DFT results

Compound; Symmetry; Case; Theory; Remark; Result
Zn2Ni3O8; P4_332, #212; -; r2SCAN+U; -; "density 5.56 g/cm^3; formation energy with respect to competing phases 135 meV atom⁻¹"
InSbTe(001) slab; Pnma, #62; -; r2SCAN+rVV10; -; surface formation energy 0.42 J/m²
BeSiSb2; Pna2_1, #33; -; r²SCAN; -; "shear elastic modulus 45 GPa; elastic modulus 109 GPa"
wurtzite BeTe; -; temperature: 300; HSE06; -; "lattice contribution to the thermal conductivity at room temperature, maximum over all directions (Boltzmann transport, HSE06) 69.32 W m⁻¹ K⁻¹; κL,avg (300 K, isotopically pure, BTE, HSE06) 144.60 W m⁻¹ K⁻¹; four-phonon scattering fraction for heat-carrying phonons at room temperature (BTE, HSE06) 10.5 %; Λ50 at room temperature (phonon BTE, HSE06) 149.6 nm; 300 K lattice thermal conductivity (LTC) along a from the Peierls–Boltzmann equation using HSE06 69.32 W m⁻¹ K⁻¹; lattice thermal conductivity along the b axis at room temperature from the Boltzmann transport equation with HSE06 69.32 W m⁻¹ K⁻¹"
NiIrBe3; I4mm, #107; -; r²SCAN; -; "density 9.66 g/cm^3; formation energy with respect to competing phases 83 meV atom⁻¹; cohesive energy 5.09 eV per atom; D(EF) 0.30 per eV per atom"
InGaSe3; Cc, #9; -; r2SCAN+rVV10; -; "shear elastic modulus 18 GPa; elastic modulus 46 GPa"
BAsO3; Pa-3, #205; -; r²SCAN; -; "density 3.72 g/cm^3; cohesive energy 5.39 eV per atom"
Sc5Tl2O2; P4/mmm, #123; -; r²SCAN; -; ΔHf -1.66 eV per atom
Mg4HgCd2ZnSb16; I222, #23; temperature: 300; r2SCAN+rVV10; -; "Γ_4ph/Γ_total of heat-carrying phonons at room temperature (r2SCAN, BTE) 20.9 %; phonon mean free path at 50% cumulative lattice thermal conductivity at room temperature (BTE, r2SCAN) 22.7 nm"
Na4Ca(CN2)3(310) slab; Im-3m, #229; -; r²SCAN; may be polar; surface formation energy 0.96 J/m²
MnIrAl4; Pmmm, #47; -; r²SCAN; -; "shear elastic modulus 97 GPa; elastic modulus 235 GPa"
In5Ta5O4(CN2)F20; P4/nmm, #129; -; HSE06; -; calculated E_gap 3.95 eV